First-principles data

Calculations on MoSi2N4 on PtTeS with r²SCAN+rVV10 yield an interfacial binding energy (E_b) of 17.57 meV Å⁻², a vertical distance between the layers of 3.251 Å and an interface dipole Δ of -0.219 eV.

With r²SCAN+rVV10, we obtain for 1L-PtSeTe/1L-WS2 an interfacial binding energy (E_b) of 15.81 meV Å⁻², a vertical distance between the layers of 3.629 Å and an interface dipole Δ of -0.08 eV.

With r²SCAN+rVV10, we obtain for 1L-ZnPS3/1L-phosphorene an interfacial binding energy (E_b) of 15.91 meV Å⁻², a vertical distance between the layers of 3.518 Å and an interface dipole Δ of -0.07 eV.

Calculations on 1L-ZrSe2/1L-PtTeS with r²SCAN+rVV10 yield an interfacial binding energy (E_b) of 14.93 meV Å⁻², a vertical distance between the layers of 3.255 Å and an interface dipole Δ of -0.103 eV.